First-principles data

Task: estimate the DFT (r2SCAN) result for tetragonal Au$_3$HgMg$_2$Y$_2$ in I4mm.
Answer: lowest zone-center optical phonon frequency (negative if imaginary) 45.59 cm^-1

Q: What does rVV10 give for monoclinic Cl$_2$F$_2$V in P2/c (at 6 GPa)?
A: The lowest zone-center optical phonon frequency (negative if imaginary) is 94.05 cm^-1.

Task: estimate the DFT-LDA result for monoclinic AlCu$_2$InO$_4$ in P2/m.
Answer: lowest zone-center optical phonon frequency (negative if imaginary) 49.10 cm^-1

Q: What does SevenNet-0 (machine-learned potential) give for tetragonal Al$_8$PdTi$_2$ in P4/mmm?
A: The lowest zone-center optical phonon frequency (negative if imaginary) is 69.69 cm^-1.